Relaxed structures from a DFT study of interstitial C near the interface of nitrided SiO2 on 4H-SiC(11-20)

They can include metastable forms and reference structures, such as a clean host or a free molecule. Learned potentials proposed many of the starting structures, and made any amorphous part.

A periodic cell (C69H4N12O60Si107, charge -2), relaxed in r2SCAN:
252
Lattice="10.6618 0 0 0 10.0772 0 0.2082 1.0451 27.3764" pbc="T T T"
Si 0.833 7.874 0.438
Si 2.603 0.105 0.604
C 2.72 2.088 0.574
Si 0.933 2.829 0.67
Si 9.962 5.355 0.708
C 6.333 9.64 0.739
Si 8.03 0.356 0.763
Si 6.287 2.802 0.815
Si 4.631 5.257 0.787
Si 6.322 7.764 0.777
N 7.878 2.102 0.932
N 6.26 4.542 0.912
N 0.834 4.56 0.855
N 4.835 6.961 0.927
N 9.998 7.108 0.931
N 0.953 9.608 0.854
C 2.181 6.997 1.132
C 8.942 4.633 2.149
Si 1.898 5.346 2.107
Si 3.608 7.671 2.1
C 3.604 9.611 2.112
Si 0.071 0.198 2.206
Si 5.361 0.208 2.213
C 0.039 2.078 2.172
Si 3.588 2.715 2.216
Si 8.93 2.745 2.204
C 3.629 4.587 2.217
Si 7.183 5.244 2.224
C 7.276 7.131 2.229
Si 9.023 7.761 2.242
C 8.965 9.662 2.195
C 5.354 2.093 2.269
C 1.965 7.064 2.707
Si 2.709 0.164 3.7
C 2.69 2.077 3.741
Si 0.915 2.732 3.738
C 0.933 4.59 3.738
Si 4.495 5.262 3.749
Si 9.853 5.25 3.742
Si 8.064 0.216 3.757
C 8.065 2.119 3.779
Si 6.271 2.735 3.778
C 6.291 4.623 3.784
C 4.571 7.143 3.759
C 9.812 7.155 3.828
Si 6.313 7.755 3.762
C 0.913 9.687 3.795
C 6.287 9.655 3.754
Si 0.916 7.801 3.879
Si 0.045 0.231 5.313
Si 5.381 0.206 5.277
C 0.04 2.111 5.316
C 5.374 2.105 5.311
Si 3.589 2.73 5.27
Si 8.938 2.743 5.308
C 3.597 4.62 5.295
C 8.936 4.626 5.301
Si 1.813 5.258 5.252
Si 7.163 5.258 5.303
C 7.173 7.149 5.331
Si 3.612 7.754 5.25
Si 8.932 7.772 5.327
C 3.606 9.65 5.272
C 8.933 9.663 5.316
C 1.828 7.15 5.391
C 2.709 2.109 6.836
Si 0.932 2.742 6.828
Si 6.259 2.739 6.832
C 0.939 4.624 6.841
C 6.263 4.625 6.85
Si 4.482 5.258 6.82
Si 9.83 5.257 6.828
C 4.49 7.151 6.844
Si 6.262 7.772 6.83
C 6.264 9.663 6.839
Si 2.713 10.288 6.811
Si 8.04 10.297 6.834
C 8.036 2.115 6.857
C 9.831 7.152 6.871
Si 0.947 7.773 6.875
C 0.936 9.665 6.866
C 5.369 2.116 8.379
C 10.704 2.115 8.387
Si 3.593 2.739 8.366
Si 8.927 2.739 8.38
C 3.598 4.628 8.379
C 8.929 4.627 8.383
Si 1.821 5.259 8.364
Si 7.154 5.262 8.368
C 1.833 7.152 8.413
C 7.159 7.155 8.38
Si 3.605 7.776 8.368
Si 8.936 7.776 8.377
C 3.599 9.668 8.378
C 8.933 9.667 8.389
Si 5.375 10.299 8.358
Si 10.711 10.3 8.387
C 2.701 2.117 9.931
C 8.032 2.118 9.935
Si 0.921 2.737 9.915
Si 6.255 2.745 9.9
C 0.929 4.625 9.92
C 6.263 4.633 9.92
Si 4.488 5.263 9.901
Si 9.815 5.257 9.91
C 4.501 7.16 9.926
C 9.83 7.153 9.923
Si 0.947 7.776 9.92
Si 6.276 7.782 9.898
C 6.268 9.671 9.904
Si 2.713 10.298 9.915
Si 8.045 10.301 9.912
C 0.937 9.667 9.954
C 5.371 2.133 11.443
Si 1.822 5.253 11.44
Si 7.14 5.271 11.446
C 7.168 7.167 11.44
Si 8.955 7.784 11.441
Si 5.388 10.307 11.423
C 10.693 2.114 11.465
Si 3.582 2.75 11.46
Si 8.909 2.732 11.474
C 3.609 4.642 11.452
C 8.913 4.625 11.468
C 1.84 7.16 11.451
Si 3.621 7.783 11.457
C 3.601 9.681 11.475
C 8.93 9.676 11.467
Si 10.708 10.294 11.491
Si 0.878 2.709 13.023
Si 6.239 2.758 12.99
C 0.92 4.613 12.997
C 6.254 4.648 13.036
Si 4.469 5.277 13.005
Si 9.833 5.27 12.969
C 4.544 7.159 13.034
C 9.879 7.158 12.983
Si 0.987 7.776 12.995
Si 6.309 7.785 12.987
C 6.283 9.68 12.973
Si 2.696 10.323 13.016
Si 8.061 10.286 13.024
C 2.654 2.13 13.054
C 8.008 2.113 13.063
C 0.941 9.665 13.107
N 10.564 1.998 14.349
N 5.214 2.133 14.275
N 3.479 4.615 14.329
N 2.003 7.096 14.272
N 7.311 7.13 14.298
Si 1.868 5.359 14.424
N 8.999 9.57 14.374
Si 5.337 10.447 14.382
Si 3.631 2.861 14.47
Si 7.231 5.371 14.473
Si 3.582 7.809 14.489
Si 8.926 7.808 14.45
C 3.642 9.675 14.5
Si 8.979 2.755 14.551
C 8.985 4.659 14.562
Si 10.587 10.323 14.583
H 3.131 10.029 15.405
O 6.338 10.12 15.602
O 0.898 5.149 15.746
H 8.405 2.268 15.826
O 6.464 4.931 15.833
O 9.628 7.107 15.77
Si 9.959 5.494 15.926
O 4.181 7.313 15.921
O 3.137 2.512 16.004
O 0.42 9.913 16.118
O 4.148 4.692 17.127
Si 5.73 5.054 17.243
Si 6.379 10.021 17.181
Si 3.319 3.335 17.402
O 9.501 5.06 17.422
Si 4.621 7.596 17.443
O 5.123 9.119 17.639
O 7.761 9.349 17.613
Si 0.517 10.002 17.747
O 6.382 1.415 17.799
O 5.822 6.566 17.795
O 1.873 3.624 18.032
O 0.385 1.476 18.16
O 6.386 4.003 18.274
O 1.945 9.466 18.292
O 4.191 2.521 18.511
O 3.396 7.348 18.466
O 10.061 9.185 18.61
Si 5.797 2.571 18.736
Si 0.949 2.72 19.006
Si 9.846 5.059 19
Si 8.501 9.299 19.042
O 0.392 6.109 19.292
Si 2.739 8.528 19.356
O 10.325 3.584 19.456
O 7.859 8.034 19.814
O 8.599 5.514 19.939
O 8.216 10.602 19.969
O 3.956 9.301 20.075
O 1.893 2.28 20.229
O 6.261 2.337 20.248
O 1.765 7.939 20.508
Si 0.628 6.824 20.735
Si 8.406 6.888 20.807
Si 7.17 1.223 21.004
O 9.877 7.448 21.235
Si 4.524 9.772 21.516
O 6.106 10.177 21.509
Si 2.342 1.926 21.729
O 3.663 1.015 21.832
O 1.002 5.719 21.852
O 8.046 1.983 22.128
O 7.44 6.656 22.067
O 1.034 1.208 22.366
O 4.304 8.551 22.539
O 2.728 3.218 22.627
O 9.738 4.074 22.662
O 7.043 4.237 22.946
Si 8.357 3.279 23.069
Si 0.203 5.165 23.162
Si 6.826 5.804 23.333
O 5.28 6.295 23.57
O 10.135 6.342 23.943
Si 4.845 7.853 23.902
Si 1.004 10.972 23.961
O 2.152 9.863 24.15
Si 2.36 3.458 24.198
O 1.323 4.682 24.206
O 6.252 8.543 24.227
O 10.161 10.697 24.421
O 8.619 2.771 24.584
O 7.668 5.984 24.702
O 1.527 2.198 24.765
O 8.862 8.256 24.892
O 7.577 10.519 24.948
O 3.647 3.699 25.108
Si 9.089 6.673 25.119
O 3.783 8.146 25.096
Si 8.918 1.302 25.203
Si 7.44 8.939 25.221
Si 2.679 9.268 25.575
O 1.265 8.762 26.18
O 9.538 6.159 26.571
O 3.288 10.455 26.552
Si 4.062 3.951 26.665
O 7.148 8.413 26.699
O 9.16 1.247 26.785
H 0.399 3.511 26.819
O 4.168 5.578 26.838
O 5.613 3.41 26.86
H 5.994 10.993 27.215

A periodic cell (C69H4N12O60Si107, charge +1, net moment 1 μB), relaxed in r2SCAN:
252
Lattice="10.6618 0 0 0 10.0772 0 0.2082 1.0451 27.3764" pbc="T T T"
N 4.369 6.546 0.193
Si 2.593 0.14 0.634
C 2.703 2.042 0.569
Si 0.944 2.872 0.628
Si 4.517 4.907 0.617
Si 8.107 0.464 0.725
Si 9.937 5.386 0.679
Si 6.443 8.028 0.726
C 6.391 9.83 0.726
Si 6.296 2.765 0.774
N 6.192 4.518 0.848
N 0.868 4.644 0.849
Si 0.906 7.84 0.78
N 7.914 2.186 0.908
N 9.992 7.135 0.92
C 4.635 7.494 0.919
N 0.978 9.592 0.881
C 0.047 2.141 2.146
C 8.917 4.688 2.125
Si 0.076 0.25 2.207
Si 5.386 0.292 2.235
Si 3.566 2.696 2.209
Si 8.926 2.806 2.201
C 3.565 4.604 2.174
Si 1.806 5.274 2.197
Si 7.132 5.267 2.16
C 1.845 7.168 2.245
C 7.193 7.177 2.169
Si 8.993 7.807 2.208
C 8.971 9.711 2.174
C 3.588 9.752 2.196
C 5.351 2.151 2.259
Si 3.525 7.917 2.389
Si 0.907 2.777 3.742
C 0.924 4.667 3.748
C 6.272 4.679 3.738
Si 4.482 5.27 3.734
Si 9.805 5.3 3.737
C 6.283 9.702 3.745
Si 2.694 0.275 3.773
Si 8.069 0.266 3.753
C 2.68 2.151 3.755
C 8.06 2.169 3.758
Si 6.267 2.783 3.776
C 4.512 7.181 3.767
C 9.813 7.199 3.775
Si 0.929 7.812 3.791
Si 6.294 7.816 3.757
C 0.931 9.705 3.771
Si 0.048 0.26 5.313
Si 5.389 0.258 5.298
C 0.041 2.153 5.288
C 5.376 2.154 5.296
Si 3.595 2.777 5.298
Si 8.93 2.779 5.308
C 3.597 4.664 5.276
C 8.927 4.668 5.278
Si 1.815 5.289 5.296
Si 7.153 5.299 5.292
C 1.83 7.187 5.303
C 7.162 7.193 5.287
Si 3.604 7.814 5.326
Si 8.935 7.82 5.313
C 3.608 9.703 5.287
C 8.935 9.707 5.293
Si 8.047 0.262 6.841
C 2.711 2.153 6.832
C 8.041 2.155 6.84
Si 0.932 2.775 6.837
Si 6.264 2.778 6.841
C 0.934 4.664 6.83
C 6.266 4.667 6.825
Si 4.489 5.293 6.831
Si 9.82 5.297 6.832
C 4.497 7.189 6.839
C 9.826 7.192 6.835
Si 0.94 7.816 6.847
Si 6.273 7.818 6.835
C 0.94 9.704 6.844
C 6.27 9.705 6.827
Si 2.715 10.336 6.845
C 5.375 2.155 8.366
C 10.708 2.151 8.371
Si 3.599 2.777 8.384
Si 8.931 2.775 8.387
C 3.6 4.666 8.364
C 8.932 4.664 8.367
Si 1.823 5.295 8.375
Si 7.157 5.298 8.372
C 1.832 7.19 8.367
C 7.164 7.192 8.357
Si 3.606 7.817 8.386
Si 8.94 7.815 8.377
C 3.604 9.706 8.375
C 8.938 9.704 8.372
Si 5.382 10.338 8.371
Si 10.714 10.335 8.394
C 2.707 2.152 9.924
C 8.039 2.153 9.922
Si 0.928 2.771 9.921
Si 6.262 2.78 9.908
C 0.933 4.66 9.906
C 6.268 4.669 9.904
Si 4.493 5.298 9.909
Si 9.818 5.291 9.916
C 4.505 7.194 9.913
C 9.834 7.187 9.901
Si 0.95 7.811 9.911
Si 6.281 7.818 9.902
C 0.942 9.701 9.935
C 6.274 9.705 9.893
Si 2.718 10.334 9.93
Si 8.051 10.336 9.919
C 5.378 2.164 11.434
C 3.615 4.673 11.443
Si 1.829 5.283 11.444
C 1.845 7.19 11.426
C 7.174 7.199 11.426
Si 8.961 7.816 11.443
Si 5.395 10.34 11.43
C 10.701 2.145 11.454
Si 3.589 2.781 11.473
Si 8.917 2.763 11.48
C 8.92 4.657 11.457
Si 7.147 5.303 11.451
Si 3.626 7.815 11.464
C 3.608 9.712 11.468
C 8.937 9.708 11.454
Si 10.714 10.325 11.493
Si 0.888 2.737 13.027
Si 6.249 2.788 12.994
C 0.928 4.641 12.988
C 6.263 4.677 13.025
Si 4.478 5.306 13.01
Si 9.841 5.299 12.975
C 4.55 7.188 13.021
C 9.885 7.186 12.97
Si 0.992 7.804 12.988
Si 6.315 7.814 12.989
C 6.29 9.708 12.964
Si 8.066 10.315 13.027
Si 2.703 10.353 13.022
C 8.017 2.142 13.053
C 2.664 2.161 13.051
C 0.949 9.692 13.085
N 2.012 7.121 14.249
N 10.572 2.018 14.337
N 5.222 2.159 14.266
N 3.489 4.641 14.322
N 7.32 7.154 14.285
Si 1.879 5.386 14.426
N 9.008 9.594 14.359
Si 5.347 10.473 14.387
Si 3.642 2.889 14.485
Si 7.238 5.394 14.479
Si 3.588 7.836 14.49
Si 8.932 7.833 14.453
C 3.65 9.702 14.497
Si 8.989 2.78 14.555
C 8.995 4.683 14.561
Si 10.598 10.341 14.573
H 3.139 10.055 15.403
O 6.36 10.141 15.589
O 0.915 5.169 15.742
H 8.407 2.283 15.82
O 6.455 4.94 15.817
O 9.639 7.125 15.762
Si 9.976 5.515 15.936
O 4.196 7.321 15.903
O 3.148 2.531 16.011
O 0.454 9.885 16.074
O 4.155 4.69 17.142
Si 5.738 5.058 17.244
Si 6.403 10.026 17.172
Si 3.339 3.327 17.431
O 9.54 5.072 17.432
Si 4.641 7.603 17.429
O 5.141 9.127 17.617
O 7.782 9.341 17.592
Si 0.534 9.982 17.706
O 6.419 1.417 17.796
O 5.84 6.574 17.781
O 0.353 1.462 18.072
O 1.899 3.58 18.091
O 6.413 4.008 18.262
O 1.965 9.479 18.272
O 3.413 7.352 18.447
O 4.226 2.513 18.527
O 10.094 9.149 18.571
Si 5.836 2.575 18.73
Si 0.926 2.649 18.988
Si 9.882 5.028 19.011
Si 8.541 9.288 19.01
O 0.445 6.047 19.337
Si 2.753 8.532 19.33
O 10.325 3.537 19.459
O 7.912 8.027 19.799
O 8.633 5.492 19.948
O 8.278 10.593 19.947
O 3.974 9.316 20.044
O 1.793 2.068 20.222
O 6.319 2.341 20.24
O 1.797 7.938 20.498
Si 0.682 6.806 20.751
Si 8.454 6.881 20.785
Si 7.228 1.217 20.968
O 9.921 7.411 21.258
Si 4.581 9.773 21.462
O 6.161 10.166 21.48
Si 2.311 1.756 21.698
O 3.724 1.003 21.85
O 1.087 5.743 21.916
O 8.098 1.972 22.119
O 7.478 6.675 22.053
O 1.138 0.88 22.413
O 4.33 8.561 22.507
O 2.556 3.103 22.569
O 9.782 4.088 22.687
O 7.07 4.241 22.904
Si 8.384 3.29 23.024
Si 0.27 5.156 23.185
Si 6.86 5.805 23.281
O 5.314 6.291 23.558
Si 4.916 7.862 23.827
O 10.227 6.336 24.011
Si 0.929 10.806 24.002
Si 2.295 3.302 24.146
O 6.343 8.527 24.138
O 1.353 4.595 24.258
O 10.041 10.665 24.356
O 1.835 9.592 24.53
O 8.588 2.807 24.573
O 7.696 5.985 24.671
O 1.464 2.057 24.756
O 3.649 3.359 25.03
O 8.894 8.258 24.988
O 7.531 10.545 25.034
Si 9.107 6.658 25.099
O 3.922 8.204 25.082
Si 8.879 1.344 25.169
Si 7.456 8.95 25.184
Si 2.784 9.157 25.746
Si 4.055 3.665 26.552
O 9.516 6.146 26.586
O 4.064 5.279 26.697
O 7.046 8.467 26.677
O 3.371 10.433 26.66
O 9.21 1.323 26.756
O 5.635 3.275 26.847
H 0.402 3.613 26.775
O 1.841 8.358 26.799
H 6.065 1.078 27.189

A periodic cell (C69H4N12O60Si107, charge -1, net moment 1 μB), relaxed in r2SCAN:
252
Lattice="10.6618 0 0 0 10.0772 0 0.2082 1.0451 27.3764" pbc="T T T"
Si 4.42 5.237 0.451
Si 2.605 0.119 0.647
C 2.692 2.069 0.565
Si 0.934 2.909 0.629
Si 8.021 0.501 0.736
Si 9.91 5.429 0.689
C 6.332 9.834 0.748
Si 6.249 2.904 0.769
N 6.121 4.668 0.807
Si 0.853 7.874 0.77
Si 6.318 7.991 0.769
N 7.862 2.246 0.908
N 0.834 4.677 0.86
N 9.935 7.171 0.947
C 4.588 7.449 0.916
N 0.949 9.632 0.884
C 0.019 2.187 2.147
C 3.549 4.715 2.113
C 8.874 4.735 2.126
Si 7.078 5.349 2.136
Si 0.049 0.295 2.195
Si 5.344 0.347 2.229
Si 3.552 2.8 2.175
Si 8.892 2.855 2.188
Si 1.791 5.344 2.178
C 1.812 7.229 2.247
C 7.189 7.238 2.22
Si 8.95 7.858 2.225
C 3.563 9.795 2.242
C 8.936 9.769 2.185
C 5.326 2.227 2.255
Si 3.552 7.923 2.326
Si 8.039 0.317 3.75
C 2.662 2.22 3.744
Si 0.888 2.832 3.727
C 0.896 4.72 3.745
C 6.24 4.733 3.734
Si 4.45 5.344 3.693
Si 9.778 5.355 3.723
Si 2.677 0.33 3.763
C 8.032 2.22 3.763
Si 6.238 2.843 3.763
C 4.483 7.242 3.806
C 9.799 7.254 3.791
Si 0.918 7.864 3.776
Si 6.261 7.866 3.759
C 0.908 9.76 3.777
C 6.256 9.761 3.757
Si 5.362 0.309 5.291
Si 10.689 0.308 5.302
C 5.351 2.206 5.3
C 10.681 2.203 5.291
Si 3.57 2.833 5.278
Si 8.907 2.828 5.297
C 3.574 4.717 5.268
C 8.902 4.717 5.28
Si 1.793 5.341 5.279
Si 7.124 5.351 5.274
C 1.811 7.238 5.311
C 7.141 7.244 5.303
Si 3.588 7.864 5.319
Si 8.915 7.867 5.309
C 3.583 9.759 5.303
C 8.913 9.755 5.302
Si 2.695 0.305 6.838
Si 8.026 0.305 6.835
C 2.689 2.2 6.834
C 8.019 2.2 6.845
Si 0.912 2.821 6.825
Si 6.241 2.824 6.83
C 0.912 4.709 6.831
C 6.243 4.713 6.826
Si 4.465 5.341 6.813
Si 9.799 5.342 6.82
C 9.807 7.236 6.844
Si 0.922 7.859 6.837
Si 6.251 7.861 6.832
C 6.249 9.75 6.835
C 4.476 7.237 6.855
C 0.919 9.749 6.85
C 5.355 2.195 8.37
C 10.689 2.19 8.375
Si 3.579 2.817 8.373
Si 8.911 2.814 8.378
C 3.581 4.706 8.364
C 8.913 4.703 8.37
Si 1.804 5.334 8.363
Si 7.137 5.338 8.361
C 1.814 7.229 8.372
C 7.146 7.231 8.366
Si 3.589 7.855 8.382
Si 8.922 7.853 8.373
C 3.585 9.746 8.384
C 8.919 9.743 8.379
Si 5.363 10.377 8.365
Si 10.695 10.373 8.386
C 2.69 2.187 9.929
C 8.021 2.186 9.927
Si 0.91 2.804 9.915
Si 6.244 2.813 9.902
C 0.917 4.693 9.908
C 6.251 4.702 9.906
Si 4.476 5.331 9.9
Si 9.802 5.324 9.909
C 4.489 7.228 9.92
C 9.818 7.22 9.908
Si 0.934 7.844 9.906
Si 6.266 7.85 9.9
C 0.926 9.734 9.939
C 6.258 9.739 9.897
Si 2.702 10.367 9.926
Si 8.035 10.368 9.915
C 5.364 2.192 11.438
C 3.601 4.7 11.446
Si 1.815 5.311 11.438
Si 7.133 5.329 11.445
C 1.831 7.218 11.43
C 7.161 7.226 11.432
Si 8.948 7.843 11.442
Si 5.381 10.366 11.427
C 10.687 2.173 11.457
Si 3.574 2.809 11.469
Si 8.902 2.79 11.476
C 8.907 4.684 11.461
Si 3.613 7.843 11.46
C 3.594 9.74 11.474
C 8.924 9.735 11.459
Si 10.701 10.352 11.487
Si 0.876 2.759 13.025
Si 6.235 2.808 12.993
C 0.918 4.664 12.99
C 6.252 4.698 13.025
Si 4.467 5.326 13.007
Si 9.83 5.32 12.973
C 4.539 7.209 13.022
C 9.874 7.208 12.977
Si 0.982 7.825 12.987
Si 6.305 7.833 12.989
C 6.278 9.729 12.964
Si 8.056 10.334 13.027
Si 2.694 10.373 13.023
C 2.652 2.182 13.058
C 8.004 2.163 13.057
C 0.939 9.714 13.086
N 10.561 2.034 14.341
N 5.212 2.175 14.274
N 3.482 4.658 14.33
N 2.002 7.14 14.255
N 7.308 7.168 14.295
Si 1.873 5.403 14.424
N 8.998 9.609 14.366
Si 5.339 10.489 14.386
Si 3.63 2.905 14.489
Si 7.228 5.406 14.477
Si 3.583 7.849 14.488
Si 8.924 7.844 14.461
C 3.641 9.717 14.503
Si 8.978 2.795 14.552
C 8.989 4.698 14.564
Si 10.591 10.355 14.568
H 3.132 10.069 15.41
O 6.361 10.143 15.578
O 0.919 5.177 15.746
H 8.398 2.302 15.821
O 6.445 4.921 15.808
O 9.628 7.124 15.772
Si 9.977 5.514 15.942
O 4.202 7.312 15.892
O 3.137 2.531 16.016
O 0.465 9.89 16.061
O 4.166 4.647 17.181
Si 5.75 5.022 17.246
Si 6.441 9.985 17.154
O 9.583 5.039 17.44
Si 4.663 7.578 17.416
Si 3.371 3.267 17.462
O 7.8 9.244 17.55
O 5.169 9.101 17.598
Si 0.559 9.934 17.696
O 6.513 1.371 17.786
O 5.857 6.543 17.766
O 0.378 1.397 18.119
O 1.965 3.472 18.199
O 6.449 3.969 18.244
O 1.997 9.426 18.235
O 3.443 7.316 18.435
O 4.302 2.427 18.498
O 10.12 9.059 18.516
Si 5.908 2.521 18.718
Si 9.949 4.969 19.019
Si 8.569 9.192 18.969
Si 0.966 2.545 19.081
O 0.517 5.982 19.341
Si 2.793 8.505 19.318
O 10.369 3.476 19.475
O 7.948 7.939 19.774
O 8.697 5.432 19.942
O 8.315 10.511 19.877
O 4.016 9.301 20.002
O 6.401 2.291 20.221
O 1.754 1.906 20.336
O 1.837 7.91 20.477
Si 0.742 6.764 20.753
Si 8.515 6.817 20.784
Si 7.298 1.139 20.934
O 9.977 7.383 21.219
O 6.222 10.101 21.433
Si 4.645 9.672 21.451
Si 2.335 1.598 21.817
O 3.781 0.886 21.875
O 1.147 5.721 21.921
O 8.232 1.862 22.04
O 7.574 6.583 22.061
O 4.466 8.377 22.379
O 2.591 2.982 22.617
O 9.895 4.005 22.617
O 1.245 10.782 22.607
O 7.203 4.101 22.835
Si 8.528 3.163 22.976
Si 0.332 5.095 23.185
Si 6.94 5.651 23.248
O 5.394 6.113 23.433
Si 4.876 7.643 23.772
O 10.227 6.238 23.998
Si 2.337 3.235 24.197
O 1.413 4.549 24.248
Si 1.144 10.641 24.242
O 6.192 8.424 24.283
O 8.784 2.635 24.484
O 10.244 10.446 24.603
O 7.727 5.799 24.662
O 2.191 9.581 24.748
O 3.688 7.747 24.822
O 1.5 2.032 24.852
O 8.798 8.127 24.881
O 7.623 10.438 24.911
O 3.701 3.349 25.042
Si 9.097 6.563 25.087
Si 8.987 1.189 25.181
Si 7.408 8.87 25.206
Si 3.032 8.77 26.007
Si 4.05 3.727 26.572
O 9.513 6.141 26.589
O 4.017 5.328 26.665
O 7.143 8.508 26.748
O 9.131 1.32 26.781
H 0.38 3.647 26.783
O 1.637 8.308 26.777
O 3.427 10.294 26.82
O 5.632 3.35 26.851
H 5.989 1.078 27.22
N 4.254 7.825 27.191
